a polar o-phase (Pca21) ZrO₂ (011) film with 8 layers of metal ions and vacuum on both sides (polarization along c, 1 F⁻ adsorbed on the positive surface and 1 O replaced by F on the negative surface per 38 Å² cell) was studied in one-shot HSE06 on r2SCAN+rVV10 orbitals and geometries (remark: not checked against measurements; the k-mesh can miss a band edge), where its ionisation energy (polarization's positive face) equals 8.91 eV, its ionisation energy (polarization's negative face) equals 6.95 eV, its electron affinity (polarization's positive face) equals 3.78 eV, its electron affinity (polarization's negative face) equals 1.82 eV and its calculated band gap (counting any surface states) equals 5.13 eV. a free-standing Hf₀.₅Zr₀.₅O₂ slab (parent phase: tetragonal P42/nmc, orientation: (001), cation layers: 7) (bare slab with cations ordered in alternating Hf and Zr planes, Miller indices for a 3.6 × 3.6 × 5.2 Å cell) was studied in r2SCAN+rVV10 (remark: the same calculation in HSE06 missed its lab check; the k-mesh can miss a band edge), where its ionisation energy (from the bulk band edge, mean of both faces) equals 8.25 eV. Within r2SCAN+rVV10, an antipolar o-HfO₂ (210) film (Pbca, freestanding, 8 cation layers thick) (indices in the a, b, c = 10.0, 5.2, 5.0 Å setting, adsorbate-free) (remark: the same calculation in HSE06 missed its lab check; the k-mesh can miss a band edge) is found to have an ionisation energy (from the bulk band edge, mean of both faces) of 6.39 eV.